Computed values

crystal & system & method & Wiberg bond index (WBI) for the Si-As bond to the departing group & central Si atomic charge (IAO) [e] & net atomic charge of the leaving As from IAO population analysis [e] \\
\hline
second transition state in the aqueous oxidation of the Si-As bond of SiH2(OH)-AsH2 (a cluster model of arsenic-doped silicon) by H2O2 with HF & 3 further explicit waters, etchant at 1 mol/L, its parts already together, multistep oxidation; at this point: As-O forms, Si-As breaks, O-O breaks and 2 H transfers & ωB97M-V/SMD//B3LYP-D4 & 0.68 & 1.08 & -0.23 \\